Computed values

| crystal | space group | system | functional | result | experiment |
|---|---|---|---|---|---|
| Ca2PbI6 | R-3m | - | r2SCAN+rVV10 | ρ_calc 4.72 g cm⁻³; formation energy with respect to competing phases 1 meV atom⁻¹; crystal binding energy relative to isolated atoms 3.28 eV atom⁻¹ | - |
| Cu2O | Fm-3m | non-spin-polarized | r2SCAN | ρ_calc 7.20 g cm⁻³; crystal binding energy relative to isolated atoms 3.48 eV atom⁻¹; Fermi-level density of states 1.064 per eV per atom | Cu2O (Pn-3m): density 6.1 g/cm³, cohesive energy 1094.4 kJ/mol (standard enthalpy of atomisation at 298 K) |